DFT results

| Formula | Space group | System | Functional | Remark | Substitution energy [eV] |
|---|---|---|---|---|---|
| In2GaP2As | I-4m2 | Si substituting for Ga, 1 in 5 | HSE06 | - | 1.75 |
| WAl5 | P6322 | Re substituting for W, 1 in 6 | MACE-MPA-0 (machine-learned potential) | - | -0.36 |
| AlB2-type TiB2 | P6/mmm | Ir substituting for Ti, 1 in 8 | optB88-vdW | doubtful: it includes the strain energy of another functional's geometry | 4.58 |
| CdZn6S7 | R3m, No. 160 | Hg atom occupying a Zn lattice site (HgZn) (site 2 of 6), on 1 of 18 sublattice sites | SevenNet-l3i5 (machine-learned potential) | - | 1.49 |
| stannite Cu2CdSnTe4 | - | Ag atom occupying a Cu lattice site (AgCu), on 1 of 8 sublattice sites | r²SCAN | - | 0.07 |
| monocalcium aluminate | P2_1/m, No. 11 | Na atom occupying an Al lattice site (NaAl) (site 1 of 2), on 1 of 8 sublattice sites | PBEsol | - | 8.41 |
| Al7P3As4 | P1, No. 1 | S atom occupying an As lattice site (SAs) (site 4 of 4), on 1 of 8 sublattice sites | r²SCAN | - | 0.31 |
| Pt3TeSe5 | - | Bi atom occupying a Te lattice site (BiTe) in a sheet, on 1 of 4 sublattice sites | HSE06 | doubtful: it includes the strain energy of another functional's geometry | 1.17 |